DFT results

compound; symmetry; system; functional; V–neighbour distance averaged over the 6 closest atoms [Å]
TaVNb2As2P2; Pmm2; 1 + 1 superlattice; DFT (PBEsol); 2.475